Task: estimate the PBEsol result for SiC: 4H-SiC with 3 Si added and 2 C removed, structure bea9c8.
Answer: energy from the start -1.14 eV